DFT results

When Hf on Al's site next to a vacancy of Al in theta-Al2O3 (C2/m) (charge +1, spin 3/2, on the Al site with 4 O at a mean 1.77 Å and the Al site with 4 O at a mean 1.77 Å, about Cs symmetry) is calculated with PBEsol on HSE06 geometries (remark: the ground state is unsure), the spin population summed over all Al atoms is -0.02 electrons, the spin population summed over all Hf atoms is -0.01 electrons and the spin population summed over all O atoms is 3.03 electrons. We ran DD-PBE0 on HSE06 geometries on a S dopant on a N site paired with a S dopant on a N site in wurtzite aluminium nitride (charge -1, spin 1/2, about Cs symmetry) and found that its spin population summed over all Al atoms is 0.65 electrons, its spin population summed over all N atoms is 0.35 electrons and its spin population summed over all S atoms is 0.00 electrons.